Calculated properties

| compound | space group | case | method | result |
|---|---|---|---|---|
| Be2C | Fm-3m | +1.6% [111] uniaxial strain, lateral dimensions fixed | PET-OMAD-S+D3(BJ) (machine-learned potential) | strain energy per atom 2.383 meV per atom; uniaxial stress (+ tensile, − compressive) 7.148 GPa |
| w-BN | P6_3mc | -2% isotropic strain within the (10-10) plane | non-SCC DFTB (tight binding) | strain energy per atom 12.39 meV per atom; ⟨σ∥⟩ (tension positive) -16.46 GPa |